Calculated properties

Crystal & Symmetry & Theory & Volume [Å³/atom] \\
\hline
hexagonal Ni$_2$TeSe & P$\bar{6}$m2 & GGA-PBE & 17.0 \\